DFT results

a-SiO2 (4.1 OH/nm²), reaction OH* + tBuCOOH → O2CtBu* + H2O (tBuCOOH = pivalic acid), 1.45 nm² cell, gas at 10 Pa by transition-state theory on rev-vdW-DF2//r2SCAN+rVV10 (remark: this method missed its lab check on sticking probabilities; one patch of a glass that a learned potential made; the saddle covers only part of the step; the slab has a lower form) => Arrhenius activation energy of the reaction from the adsorbed state at 250 °C 1.17 eV, log10 k_fwd (k_fwd in s⁻¹, adsorbed reactant) at 250 °C 1.2, log10 of the reverse rate constant in s⁻¹ at 250 °C 8.1, lg of the reactive collision probability at the surface at 250 °C -6.6
amorphous HfO2 with 6.7 OH per nm², reaction O-H* + Hf(MeCp)2Me(OMe) → O-Hf(MeCp)2Me* + MeOH (Hf(MeCp)2Me(OMe) = methoxo(methyl)bis(methylcyclopentadienyl)hafnium) at a full inhibitor layer of bis(dimethylamino)dimethylsilane (bound by SiMe2(NMe2)2 + H* → SiC4H12N* + C2H7N; 1.7 per nm²), 1.19 nm² cell, gas at 10 Pa by transition-state theory on rev-vdW-DF2//r2SCAN+rVV10 (remark: not checked against measurements; a surface atom is drawn up, over an unknown barrier; from a constrained structure, not a true saddle; one patch of a glass that a learned potential made; with estimated vibrations) => Arrhenius activation energy of the reaction from the adsorbed state at 250 °C 1.95 eV, log10 k_fwd (k_fwd in s⁻¹, adsorbed reactant) at 250 °C -7.9, lg of the reactive collision probability at the surface at 250 °C -22.2
pristine Mo(110), reaction [O]* + MoCl5 → Cl* + [O]MoCl4 at a full inhibitor layer of CF3COOH (bound by CF3COOH → C2OF3* + O* + ½ H2; 3.9 per nm²), 1.54 nm² cell, gas at 10 Pa by transition-state theory on rev-vdW-DF2//r2SCAN+rVV10 (remark: not checked against measurements; with estimated vibrations) => Arrhenius activation energy of the reaction from the adsorbed state at 400 °C 0.62 eV, log10 k_fwd (k_fwd in s⁻¹, adsorbed reactant) at 400 °C 7.3, log10 of the reverse rate constant in s⁻¹ at 400 °C 11.8, lg of the reactive collision probability at the surface at 400 °C -6.4
pristine W(110), reaction Ru(tmm)(CO)3 → C7H5O3Ru* + H* (by C-H scission; Ru(tmm)(CO)3 = tricarbonyl(trimethylenemethane)ruthenium) at a full inhibitor layer of butanethiol (bound by BuSH → C4H9* + S* + ½ H2; 2.7 per nm²), 1.48 nm² cell, gas at 10 Pa by transition-state theory on rev-vdW-DF2//r2SCAN+rVV10 (remark: not checked against measurements; an unconfirmed saddle; the inhibitors move aside, over an unknown barrier; with estimated vibrations) => Arrhenius activation energy of the reaction from the adsorbed state at 250 °C 0.85 eV, log10 k_fwd (k_fwd in s⁻¹, adsorbed reactant) at 250 °C 2.1, log10 of the reverse rate constant in s⁻¹ at 250 °C 5.9, lg of the reactive collision probability at the surface at 250 °C -11.6
amorphous Si3N4 with 4.3 NH2 and 4.3 NH per 100 Å² of surface, reaction [C5H9O2]* + Ru(EtCp)2 → EtCp* + [C5H9O2]Ru(EtCp) (Ru(EtCp)2 = bis(ethylcyclopentadienyl)ruthenium) at a full inhibitor layer of pivalic acid (bound by tBuCOOH + NH2* → C5H9O2* + NH3; 3.4 per nm²), 1.16 nm² cell, gas at 10 Pa by transition-state theory on rev-vdW-DF2//r2SCAN+rVV10 (remark: not checked against measurements; from a constrained structure, not a true saddle; its edge-sharing tetrahedra may be unusually reactive; one patch of a glass that a learned potential made; other bonds change too; the slab has a lower form; with estimated vibrations) => Arrhenius activation energy of the reaction from the adsorbed state at 250 °C 9.11 eV, log10 k_fwd (k_fwd in s⁻¹, adsorbed reactant) at 250 °C -74.8, lg of the reactive collision probability at the surface at 250 °C -88.6
bare Cu(111), reaction [C2H3O2]* + HfCp2Cl2 → Cl* + [C2H3O2]Hf(C5H5)2Cl* (HfCp2Cl2 = dichlorobis(cyclopentadienyl)hafnium) at a full inhibitor layer of acetic acid (bound by AcOH → C2H3O2* + ½ H2; 6.7 per nm²), 1.48 nm² cell, gas at 10 Pa by transition-state theory on rev-vdW-DF2//r2SCAN+rVV10 (remark: not checked against measurements; a higher saddle may lie on the way; a surface atom is drawn up, over an unknown barrier; an unconfirmed saddle; with estimated vibrations) => Arrhenius activation energy of the reaction from the adsorbed state at 250 °C 1.15 eV, log10 k_fwd (k_fwd in s⁻¹, adsorbed reactant) at 250 °C 1.5, log10 of the reverse rate constant in s⁻¹ at 250 °C 11.7, log10 of the forward rate per site in s⁻¹ at 250 °C, ignoring the reverse reaction -9.6
Cu2O(100) model of the Cu native oxide, with 5.6 bridging OH sites per nm², reaction [C4H9S]* + HfCl4 → Cl* + [C4H9S]HfCl3 at a full inhibitor layer of butanethiol (bound by BuSH + OH* → C4H9S* + H2O; 5.6 per nm²), 1.43 nm² cell, gas at 10 Pa by transition-state theory on optB88-vdW//r2SCAN+rVV10 (remark: not checked against measurements; from a constrained structure, not a true saddle; with estimated vibrations) => Arrhenius activation energy of the reaction from the adsorbed state at 250 °C 4.06 eV, log10 k_fwd (k_fwd in s⁻¹, adsorbed reactant) at 250 °C -26.6, lg of the reactive collision probability at the surface at 250 °C -39.9
a-Ta2O5 (4.7 OH/nm²), reaction O-H* + HfCl4 → O-HfCl3* + HCl at a full inhibitor layer of bis(dimethylamino)dimethylsilane (bound by SiMe2(NMe2)2 + H* → SiC4H12N* + C2H7N; 3.1 per nm²), 1.27 nm² cell, gas at 10 Pa by transition-state theory on HSE06-D3(BJ)//r2SCAN+rVV10 (remark: not checked against measurements; an unconfirmed saddle; one patch of a glass that a learned potential made; the slab has a lower form; with estimated vibrations) => Arrhenius activation energy of the reaction from the adsorbed state at 250 °C 1.19 eV, log10 k_fwd (k_fwd in s⁻¹, adsorbed reactant) at 250 °C -0.6, lg of the reactive collision probability at the surface at 250 °C -13.1
amorphous Al2O3 with 7.2 OH per nm², reaction [C6H5S]* + MoCl5 → Cl* + [C6H5S]MoCl4 at a full inhibitor layer of benzenethiol (bound by PhSH + OH* → C6H5S* + H2O; 2.7 per nm²), 1.11 nm² cell, gas at 10 Pa by transition-state theory on HSE06-D3(BJ)//r2SCAN+rVV10 (remark: not checked against measurements; a higher saddle may lie on the way; a lower path may exist; from a constrained structure, not a true saddle; one patch of a glass that a learned potential made; the slab has a lower form; the top may be a constrained point on the way into the layer; with estimated vibrations) => Arrhenius activation energy of the reaction from the adsorbed state at 400 °C 1.07 eV, log10 k_fwd (k_fwd in s⁻¹, adsorbed reactant) at 400 °C 7.1, lg of the reactive collision probability at the surface at 400 °C -0.1
TiN(100) (clean surface), reaction Ru(dmbd)(CO)3 → Ru(CO)3* + dmbd* (Ru(dmbd)(CO)3 = tricarbonyl(2,3-dimethylbutadiene)ruthenium), 1.16 nm² cell, gas at 10 Pa by transition-state theory on optB88-vdW//r2SCAN+rVV10 (remark: r2SCAN+rVV10 missed its lab check on sticking probabilities; from a constrained structure, not a true saddle; with estimated vibrations) => Arrhenius activation energy of the reaction from the adsorbed state at 250 °C 0.59 eV, log10 k_fwd (k_fwd in s⁻¹, adsorbed reactant) at 250 °C 7.4, log10 of the reverse rate constant in s⁻¹ at 250 °C -4.0, lg of the reactive collision probability at the surface at 250 °C 0.0
Si(100)-(2×1), with one Cl on each dimer atom, reaction Cl* + B2H6 → H* + B2H5Cl, 1.18 nm² cell, gas at 10 Pa by transition-state theory on ωB97M-V//r2SCAN+rVV10 (remark: r2SCAN+rVV10 missed its lab check on sticking probabilities) => Arrhenius activation energy of the reaction from the adsorbed state at 250 °C 1.99 eV, log10 k_fwd (k_fwd in s⁻¹, adsorbed reactant) at 250 °C -8.0, log10 of the reverse rate constant in s⁻¹ at 250 °C -5.5, lg of the reactive collision probability at the surface at 250 °C -21.2
bare Ru(0001), reaction Hf(NMe2)4 → C8H23HfN4* + H* (by C-H scission; Hf(NMe2)4 = tetrakis(dimethylamido)hafnium) at a full inhibitor layer of C6H6 (bound by C6H6 → C6H6*; 2.5 per nm²), less one molecule per cell,, 1.57 nm² cell, gas at 10 Pa by transition-state theory on r2SCAN+rVV10 (remark: not checked against measurements; an unconfirmed saddle; the inhibitors move aside, over an unknown barrier; with estimated vibrations) => Arrhenius activation energy of the reaction from the adsorbed state at 250 °C 0.72 eV, log10 of the frequency factor for reaction of the adsorbed molecule in s⁻¹ at 250 °C 13.1, log10 k_fwd (k_fwd in s⁻¹, adsorbed reactant) at 250 °C 6.2, lg of the reactive collision probability at the surface at 250 °C -6.1
amorphous Si2N2O (1.7 NH2/nm², 3.4 OH/nm², 3.4 NH/nm²), reaction O-H* + SiH4 → O-SiH3* + H2, 1.18 nm² cell, gas at 10 Pa by transition-state theory on optB88-vdW//r2SCAN+rVV10 (remark: r2SCAN+rVV10 missed its lab check on sticking probabilities; its edge-sharing tetrahedra may be unusually reactive; one patch of a glass that a learned potential made; the slab has a lower form) => Arrhenius activation energy of the reaction from the adsorbed state at 250 °C 1.29 eV, log10 k_fwd (k_fwd in s⁻¹, adsorbed reactant) at 250 °C -0.8, log10 of the reverse rate constant in s⁻¹ at 250 °C -7.8, lg of the reactive collision probability at the surface at 250 °C -12.9